At the DFT-r2SCAN level, a Ga atom (bonded to 4 O; 3.62 Å from the defect) at an O vacancy holding one H (charge -1; as H on metal; the missing O was bonded to 2 In and 1 Ga; nearest metals Zn at 1.7 Å, In at 2.0 Å, In at 2.5 Å, Zn at 3.0 Å and Ga at 3.5 Å) in amorphous InGaZnO4 (cooled at 270 K/ps) (remark: such values missed their lab check; a learned potential made the glass; it may ionize in a larger cell; metals trap two of the electrons, and in HSE06 such forms are almost never as stable as charge +1; the sign means little, as η is near 1) shows a ⁷¹Ga quadrupole coupling C_Q (eQV_zz/h) of -17.4 MHz and an asymmetry parameter η of the electric field gradient tensor of 0.94.